According to PBE0-D3(BJ) on r²SCAN+rVV10 geometries, the reaction Si-H + H2O → Si-OH + H2 of one molecule with one Si-H bond in amorphous Si₃₆N₂₂C₂₈H₅₄ (SiCN:H, [H] = 39 at.%) (one site selected as typical, initial bond length 1.49 Å, attacked Si linked to 1 H and 3 C, leaving-group H to 1 Si) (remark: not checked against measurements; the glass is a bond-switching model) has an energy of the molecule beside the bond before it reacts (relative to the free gas and the empty glass) of -0.32 eV.
At the rev-vdW-DF2 on r²SCAN+rVV10 geometries level, the reaction Si-O + H2O → Si-OH + H-O of one molecule with one Si-O bond in amorphous carbon-doped silicon oxide (SiCOH) with a methyl/Si molar ratio of two thirds (represented by Si₂₇C₁₈O₄₅H₅₄) (for cleavage of one 1.63 Å bond selected for a low transition-state energy, where the attacked Si has 4 O neighbors and the departing O has 2 Si neighbors, with an Si–O–Si angle of 126°) (remark: not checked against measurements; the glass is a bond-switching model) shows an energy of the molecule beside the bond before it reacts (relative to the free gas and the empty glass) of -0.41 eV.
At the PBE0-D3(BJ) on r²SCAN+rVV10 geometries level, the reaction Si-Si + H2 → Si-H + H-Si of one molecule with one Si-Si bond in a-SiC:H with 42 at.% H (modeled as Si₄₀C₄₄H₆₀) (single reaction site chosen for low ETS, 2.4 Å bond, first shell of attacked Si: 3 C and 1 Si, of leaving Si: 3 C and 1 Si, θ at the leaving atom = 96°, 101° and 118° relative to the bond) (remark: not checked against measurements; the glass is a bond-switching model) shows an energy of the molecule beside the bond before it reacts (relative to the free gas and the empty glass) of -0.13 eV.
According to rev-vdW-DF2 on r²SCAN+rVV10 geometries, the reaction Si-O + HF → Si-F + H-O of one molecule with one Si-O bond in normal-density amorphous SiO₂ generated by bond switching (for cleavage of one 1.62 Å bond selected for a low transition-state energy, where the attacked Si has 4 O neighbors and the departing O has 2 Si neighbors, with an Si–O–Si angle of 122°) (remark: not checked against measurements; the glass is a bond-switching model) has an energy of the molecule beside the bond before it reacts (relative to the free gas and the empty glass) of -0.39 eV.